Compound & Symmetry & Case & Theory & Remark & Result \\
\hline
monoclinic HfO2 & P21/c & F on O's site next to N on O's site, in its lowest form at each charge & HSE & the pair may not be bound; the supercell may bias an open shell's anisotropy; not checked against measurements & algebraically smallest eigenvalue of Pij, the elastic dipole tensor, in the +3 charge state with EF at the valence-band edge (positive if the crystal expands) -1.2 eV; P2 (principal elastic dipole components ordered P1 ≤ P2 ≤ P3, positive = expansive), q = +3, EF = E_VBM 9.8 eV; highest principal component of the elastic dipole tensor, P_max (charge state +3, Fermi level at the valence band maximum, positive for expansion of the host) 13.7 eV \\
4H-carborundum & - & O_C-N_C associate, in its lowest form at each charge & DD-r2SCAN & the pair may not be bound; not checked against measurements & algebraically smallest eigenvalue of Pij, the elastic dipole tensor, in the +2 charge state with EF at the valence-band edge (positive if the crystal expands) -13.7 eV; P2 (principal elastic dipole components ordered P1 ≤ P2 ≤ P3, positive = expansive), q = +2, EF = E_VBM -3.7 eV; highest principal component of the elastic dipole tensor, P_max (charge state +2, Fermi level at the valence band maximum, positive for expansion of the host) 12.3 eV \\
α-Al2O3 & R-3c & Si on Al's site next to interstitial O, in its lowest form at each charge & DD-r2SCAN & not checked against measurements & algebraically smallest eigenvalue of Pij, the elastic dipole tensor, in the -3 charge state with EF at the valence-band edge (positive if the crystal expands) 5.5 eV; P2 (principal elastic dipole components ordered P1 ≤ P2 ≤ P3, positive = expansive), q = -3, EF = E_VBM 49.2 eV; highest principal component of the elastic dipole tensor, P_max (charge state -3, Fermi level at the valence band maximum, positive for expansion of the host) 55.1 eV \\
diamond cubic elemental silicon & - & V_Si-B_Si associate, in its lowest form at each charge & HSE & the spin is unsure & algebraically smallest eigenvalue of Pij, the elastic dipole tensor, in the -1 charge state with EF at the valence-band edge (positive if the crystal expands) -15.1 eV; P2 (principal elastic dipole components ordered P1 ≤ P2 ≤ P3, positive = expansive), q = -1, EF = E_VBM -15.1 eV; highest principal component of the elastic dipole tensor, P_max (charge state -1, Fermi level at the valence band maximum, positive for expansion of the host) -8.2 eV \\
wurtzite aluminium nitride & - & V_N-C_N associate, in the lowest form on its migration path & GGA-PBEsol & a rival form or path lies close; not checked against measurements & lowest eigenvalue of the elastic dipole tensor in charge state 0 (positive for lattice expansion) 0.8 eV; P2 (q = 0), elastic dipole tensor eigenvalue with P1 ≤ P2 ≤ P3 (positive for expansion) 3.6 eV; P1 in the 0 charge state (elastic dipole principal values ordered P1 ≥ P2 ≥ P3, positive for dilatation of the crystal) 5.0 eV \\
hexagonal gallium mononitride & - & V_Ga-Be_Ga associate, in the lowest form on its migration path & HSE & the pair may not be bound; a rival form or path lies close; not checked against measurements & algebraically smallest eigenvalue of Pij, the elastic dipole tensor, in the -4 charge state with EF at the valence-band edge (positive if the crystal expands) -3.1 eV; P2 (principal elastic dipole components ordered P1 ≤ P2 ≤ P3, positive = expansive), q = -4, EF = E_VBM -2.4 eV; highest principal component of the elastic dipole tensor, P_max (charge state -4, Fermi level at the valence band maximum, positive for expansion of the host) 4.2 eV \\
β-gallium sesquioxide & C2/m & Li_Ga center, in its lowest form at each charge & HSE & not checked against measurements & algebraically smallest eigenvalue of Pij, the elastic dipole tensor, in the -2 charge state with EF at the valence-band edge (positive if the crystal expands) 3.3 eV; P2 (principal elastic dipole components ordered P1 ≤ P2 ≤ P3, positive = expansive), q = -2, EF = E_VBM 4.4 eV; highest principal component of the elastic dipole tensor, P_max (charge state -2, Fermi level at the valence band maximum, positive for expansion of the host) 4.8 eV \\
beta-trisilicon tetranitride & - & Ag_i center, in its lowest form at each charge & DD-r2SCAN & not checked against measurements & algebraically smallest eigenvalue of Pij, the elastic dipole tensor, in the +1 charge state with EF at the valence-band edge (positive if the crystal expands) 1.2 eV; P2 (principal elastic dipole components ordered P1 ≤ P2 ≤ P3, positive = expansive), q = +1, EF = E_VBM 9.3 eV; highest principal component of the elastic dipole tensor, P_max (charge state +1, Fermi level at the valence band maximum, positive for expansion of the host) 9.3 eV \\